* maghrebite (MgAl2(AsO4)2(OH)2·8H2O): r²SCAN Bader volume averaged over Mg sites 4.7 Å^3, Bader volume averaged over Al sites 3.2 Å^3, Bader volume averaged over H sites 1.8 Å^3, Bader volume averaged over As sites 7.6 Å^3, Bader volume averaged over O sites 16.0 Å^3